First-principles data

Compound, System, Method, Remark, Initial-state In 1s core-level binding energy shift relative to the In average in the defect-free film [eV], "Initial-state contribution to the In 1s binding energy shift, referenced to the same atom with no defect present [eV]"
amorphous 10:1:1 indium-gallium-zinc oxide, "In atom (bonded to 6 O; 3.41 Å from the defect) at an O vacancy holding one H (charge +1; as H on metal; the missing O was bonded to 3 In; nearest metals In at 2.0 Å, In at 2.3 Å, In at 2.4 Å, In at 3.1 Å and In at 3.6 Å)", r2SCAN meta-GGA, "not checked against measurements; a learned potential made the glass; without the cell's charged background, about 0.2 eV higher per unit of positive charge; with the core hole its sign may differ", -0.18, -0.20
amorphous 4:1:1 indium-gallium-zinc oxide, "In atom (bonded to 6 O; 3.81 Å from the defect) at an O vacancy (charge 0; the missing O was bonded to 2 In, 1 Ga and 1 Zn; nearest metals Ga at 1.3 Å, In at 2.0 Å, In at 2.4 Å, Zn at 2.5 Å and In at 3.5 Å)", r2SCAN meta-GGA, not checked against measurements; a learned potential made the glass; with the core hole its sign may differ, -0.27, -0.05